DFT results

Crystal & Space group & Case & Method & Remark & Result \\
\hline
SnF$_{4}$ bulk phase & I4/mmm & etch reaction SnF4(s) + 3 Hhfac(g) → SnF(hfac)3(g) + 3 HF(g) & rev-vdW-DF2//r²SCAN+rVV10 & only r2SCAN+rVV10 has a lab check's verdict & overall reaction energy per atom removed 1.27 eV \\
polar o-HfO$_{2}$ with 18.8% of the cations replaced by Er and 4.69% of the O sites left vacant as compensation & - & stress-free, one quasi-random Hf26Er6O61 cell, single domain, axis 1 the long one and 3 along the polarization as counted from fluorite & r²SCAN & not checked against measurements; the polar phase is strongly distorted; functionals disagree widely & piezoelectric constant e33 -0.05 C/m² \\
initially bare Ni(100), after adsorbing 1.0 N per nm² & - & reaction N(g) → N(surface), 0.96 nm² cell & RPBE//r²SCAN+rVV10 & r2SCAN+rVV10 missed its lab check; its electronic state is in doubt & mean reaction energy (from zero up to this coverage) -5.61 eV \\
[Cu(HPO$_{4}$)(H$_{2}$O)$_{4}$] dissolved in water & - & square pyramidal, doublet, ligand bound by 1 phosphoryl O, protonated at phosphoryl O; ligand, in any protonation state: phosphate & ωB97M-V/SMD//B3LYP-D4 with 12 explicit outer waters & - & total intrinsic atomic orbital charge on the outer waters 0.09 e \\
gaseous ReMe4 & - & name: tetramethylrhenium & ωB97M-V without VV10//ωB97X-D3(BJ) & not checked against measurements & mean static electronic polarizability 15.1 Å³ \\
amorphous SiC:H with a hydrogen content of 42 at.% (simulation cell Si$_{40}$C$_{44}$H$_{60}$) & - & one Ne atom, at one cell's bottleneck, centred 1.37 Å from the nearest atom of the undisturbed glass, closest contact Ne to H 2.03 Å & rev-vdW-DF2 on r²SCAN+rVV10 geometries & not checked against measurements; the glass is a bond-switching model & barrier to permeation (highest point of the easiest path through the glass, relative to the free gas) 0.50 eV; barrier to diffusion (highest point of the easiest path through the glass, relative to the lowest site) 0.58 eV \\
Ti$_{2}$AlC & P6$_{3}$/mmc & interstitial cobalt ($\mathrm{Co_{i}}$) diffusion & RPBE on r²SCAN geometries & - & magnetic moment of Co (at the transition state) 0.69 μB \\
a 5-atom Au cluster on α-cristobalite SiO2(101) with 4.9 single silanols per nm² & - & lowest form found, unreacted with the surface & r²SCAN+rVV10 & this method missed its lab check; may include a change of the surface itself & energy to detach one atom as an isolated adatom 1.79 eV \\
tetragonal (P42/nmc) ZrO$_{2}$ doped with Mo on 12.5% of the cation sites and charge-compensating vacancies on 6.25% of the cation sites & - & stress-free, one quasi-random Zr26Mo4O64 cell & HSE06 on r²SCAN+rVV10 geometries & not checked against measurements; the tetragonal cell is distorted, and is tetragonal only on average & theoretical band gap (counting any defect levels) 3.70 eV \\
amorphous ternary oxide containing indium and zinc in a mole ratio of 1 to 1 & - & In atom (bonded to 6 O at 2.14 to 2.36 Å), defect-free, quenched sample 1 & r²SCAN with semicore states & such values missed their lab check, which had only other elements; a learned potential made the glass & quadrupole coupling C_Q of ¹¹⁵In -215 MHz \\
phosphosilicate glass with one P to eight Si (modelled as Si32P4O74) & - & reaction Si-O + HF → Si-F + H-O of one molecule with one Si-O bond, at one 1.61 Å bond picked as typical, with the attacked Si bonded to 4 O, and the leaving O to 2 Si at an angle of 162° to the bond & rev-vdW-DF2 on r²SCAN+rVV10 geometries & barely checked against measurements; the glass is a bond-switching model; probably about 0.2 eV too low, to judge by coupled cluster on molecules; a higher saddle may lie on the way & transition-state energy (relative to the free gas and the empty glass) 1.23 eV; activation barrier (from the molecule's lowest state beside the bond) 1.89 eV \\
gas-phase dissociation Co(CO)2(NO)(CNMe)⁻ → Co(CO)(NO)(CNMe)⁻ + CO & - & CNMe: methyl isocyanide & ωB97M-V//ωB97X-D3(BJ) & not checked against measurements; the double hybrid and the other functionals disagree; spin-contaminated & dissociation energy at 0 K 0.61 eV \\
one Ru interstitial in organosilicate glass (SiCOH) with one CH3 per Si & - & mean over cells' lowest sites & HSE06 on r²SCAN geometries & not checked against measurements; the glass is a bond-switching model & transition level above valence band (+2/+1) 1.64 eV; transition level above valence band (+1/0) 2.92 eV; transition level above valence band (0/-1) 5.27 eV \\
the gas-phase oxidative addition Ir(CH2CHCH2)(CO)2 + NH3 → IrH(CH2CHCH2)(NH2)(CO)2 & - & - & transition-state theory with Eckart tunneling on ωB97M-V//ωB97X-D3(BJ) & this method missed its lab check on rates; may be far slower at low pressure & log10 of the rate constant in cm³ molecule⁻¹ s⁻¹ (100 °C, high-pressure limit) -32.8; log10 of the rate constant in cm³ molecule⁻¹ s⁻¹ (200 °C, high-pressure limit) -28.8; log10 of the rate constant in cm³ molecule⁻¹ s⁻¹ (300 °C, high-pressure limit) -26.1; log10 of the rate constant in cm³ molecule⁻¹ s⁻¹ (400 °C, high-pressure limit) -24.1 \\
monoclinic HfO$_{2}$ & P2$_{1}$/c & ($\mathrm{H_{i}}$ + $\mathrm{H_{i}}$) complex, net spin 1 μB at charge +1 and 0 μB at charge 0, in a metastable form at charge +1 & HSE06 & one charge is never the lowest (negative U) & transition level above valence band (+1/0) 1.53 eV; transition level below conduction band (+1/0) 4.19 eV \\
pair of neutral Ga and Tc atoms in vacuum & - & lowest electronic state found, relative to the separate atoms & scalar-relativistic LDA & not checked against measurements & interaction energy (1.3 Å apart) 34.77 eV; interaction energy (1.4 Å apart) 21.40 eV; interaction energy (1.5 Å apart) 12.64 eV; interaction energy (1.6 Å apart) 6.630 eV; interaction energy (1.8 Å apart) 0.331 eV; interaction energy (2 Å apart) -2.217 eV \\
activated complex through which NH$_{3}$ oxidatively adds to Pt(CH$_{3}$)$_{2}$(CO)$_{2}$ in the gas phase to yield PtH(CH$_{3}$)$_{2}$(NH$_{2}$)(CO)$_{2}$ & - & singlet path & ωB97X-D3(BJ) & - & magnitude of the imaginary frequency 1354 cm-1; total Hirshfeld charge on the first reactant's atoms 0.10 e \\
CHCHCCHO_ads on copper (111) & - & - & rev-vdW-DF2 & - & shortest bond from adsorbate C to surface Cu 1.96 Å; shortest bond from adsorbate O to surface Cu 2.01 Å; longest C-H bond length within the adsorbate 1.11 Å; longest C-C bond length within the adsorbate 1.44 Å; C-O bond length within the adsorbate 1.28 Å \\
3C-SiC (F-43m) with As on 0.926% of the Si sites (4.5×10²⁰ cm⁻³) & - & periodic array of neutral dopants, at the undoped r2SCAN lattice, no spin-orbit coupling & TASK on r²SCAN geometries & not checked against measurements & band velocity relative to the undoped band's (corrected for the array's band folding, at the Fermi surface) 1; spectral weight kept by the unfolded band (at the Fermi surface) 99 %; share of the band on As (at the Fermi surface) 1.6 %; share of the band on the replaced atom before doping (at the Fermi surface) 0.6 % \\
gaseous ReOF3⁻ & - & doublet, anion of: trifluorooxorhenium & ωB97X-D3(BJ) & - & Hirshfeld charge on the Re atom 0.30 e; Hirshfeld charge on the O atom -0.36 e; least positive Hirshfeld charge on one F atom -0.32 e; most positive Hirshfeld charge on one F atom -0.31 e; Hirshfeld spin population on the Re atom 0.89; Hirshfeld spin population on the O atom -0.05 \\
gaseous ZrCl4(CO) & - & name: carbonyltetrachlorozirconium & ωB97M-V//ωB97X-D3(BJ) & - & change in the cation's energy on relaxing from the neutral's geometry -1.04 eV; change in the anion's energy on relaxing from the neutral's geometry -0.71 eV \\
GaN & - & ($\mathrm{Sn_{Ga}}$ + $\mathrm{H_{i}}$) complex, charge 0, atom: N with 4 Ga at 1.92 to 1.97 Å, 2.3 Å from the defect & HSE06 ΔSCF on r²SCAN geometries & such values missed their lab check & core-level N 1s binding-energy shift (relative to the perfect crystal) -0.28 eV \\
an isolated pair of neutral Sr and Y atoms & - & lowest electronic state found, the interaction energy over the bare nuclei's repulsion & scalar-relativistic r²SCAN & not checked against measurements & screening function (2.2 Å apart) 0.000258; screening function (2.4 Å apart) 0.000129; screening function (2.6 Å apart) 5.54e-05; screening function (2.8 Å apart) -1.08e-05; screening function (3 Å apart) -5.6e-05 \\
gaseous tetramethoxozirconium (Zr(OMe)4) & - & C atom (bonded to 3 H and O; one of 4 alike), isolated molecule & RPBE ΔSCF on r²SCAN+rVV10 geometries & its lab check passed, but lacked some of these elements & core-level C 1s binding energy (from the vacuum level, calibrated to one measured line) 291.80 eV; core-level C 1s binding-energy shift (relative to C bonded to 4 H in gaseous CH4) 0.96 eV \\
reaction of adsorbed AlH3 with adsorbed RhCl3 to form adsorbed AlH3Cl and RhCl2 on Rh(111) & - & - & harmonic transition-state theory on optB88-vdW//rev-vdW-DF2 & the same calculation in rev-vdW-DF2 missed its lab check on barriers; the barrier may be far too high, as the path may not begin at the reactant's lowest pose & log10 of the forward rate constant in s⁻¹ (200 °C, per site at unit coverages) 6.8; log10 of the forward rate constant in s⁻¹ (300 °C, per site at unit coverages) 7.7; log10 of the forward rate constant in s⁻¹ (400 °C, per site at unit coverages) 8.3; log10 of the backward rate constant in s⁻¹ (300 °C, per site at unit coverages) 0.3 \\
ZrCoP & Pnma & r2SCAN structure, axes b < a < c & PBEsol + Boltzmann transport with a constant mean free path & not checked against measurements & transverse orbital magnetoresistance Δρ/ρ (averaged over three axes, with field times mean free path at 100 T nm) 2.9 %; transverse orbital magnetoresistance Δρ/ρ (averaged over three axes, with field times mean free path at 1000 T nm) 120 %; longitudinal orbital magnetoresistance Δρ/ρ (averaged over three axes, with field times mean free path at 100 T nm) 0.65 %; longitudinal orbital magnetoresistance Δρ/ρ (averaged over three axes, with field times mean free path at 1000 T nm) 12 % \\
Cl$_{2}$(ads) on clean Ir(111) & - & coverage 0.98 per nm², reacted: split into 2 × Cl (on Ir), 1 Cl-Cl bond opened & r²SCAN+rVV10 & - & shortest bond from adsorbate Cl to surface Ir 2.46 Å \\
otherwise Br-covered Si(001) with a (2×1) reconstruction & - & reaction Si2H6(g) → Si2H5* + H* (dissociative adsorption) at the two atoms of one dimer (bare Si and bare Si), 2.36 nm² cell & transition-state theory on HSE06-D3(BJ)//r²SCAN+rVV10 with a CCSD(T) cluster correction & r2SCAN+rVV10 missed its lab check on barriers & log10 of the rate of crossing the barrier in s⁻¹ (from the gas at 1 Torr, per free site, 400 °C) 3.5; log10 of the rate of crossing the barrier in s⁻¹ (from the gas at 1 Torr, per free site, 600 °C) 3.0; log10 of the rate of crossing the barrier in s⁻¹ (from the gas at 1 Torr, per free site, 800 °C) 2.8; log10 of the rate of crossing the barrier in s⁻¹ (from the gas at 1 Torr, per free site, 1000 °C) 2.7; log10 of the rate constant of crossing the barrier in s⁻¹ (from the adsorbed state, 400 °C) 10.4; log10 of the rate constant of crossing the barrier in s⁻¹ (from the adsorbed state, 600 °C) 10.8 \\
β-Si$_{3}$N$_{4}$(0001) surface with 6.0 NH$_{2}$ and 6.0 NH groups per nm² & - & C atom (in C2H6Al; bonded to 3 H and Al; one of 2 alike) of the adsorbed product of the step N-H* + AlMe3 → N-AlMe2* + CH4, coverage 0.67 per nm² & r²SCAN ΔSCF on r²SCAN+rVV10 geometries & not checked against measurements; the product may have lower forms & core-level C 1s binding-energy shift (relative to C bonded to 3 H and Al in gaseous AlMe3) -2.62 eV; initial-state part of the C 1s shift (relative to C bonded to 3 H and Al in gaseous AlMe3) -1.29 eV; final-state (screening) part of the C 1s shift (relative to C bonded to 3 H and Al in gaseous AlMe3) -1.33 eV \\
V_O containing one H in amorphous In_1Ga_1Zn_4O_x & - & charge 0, with H bonded to Zn at 1.73 Å, In at 1.94 Å, and 2.70 Å from the nearest O & r²SCAN & a learned potential made the glass & Bader charge of H -0.47 e \\
monoclinic (P21/c) Hf0.5Zr0.5O2 with Ca on 6.25% of the cation sites and W on 6.25% of the cation sites & - & stress-free, one quasi-random Hf14Zr14Ca2W2O64 cell & GGA-PBEsol & not checked against measurements & mean optical permittivity 5.23 \\
α-Ga$_{2}$O$_{3}$ & R$\bar{3}$c & $\mathrm{Na_{Ga}}$ & r²SCAN & - & Bader charge of the Na atom (defect charge +2) 0.86 e; Bader charge of the Na atom (defect charge -2) 0.85 e \\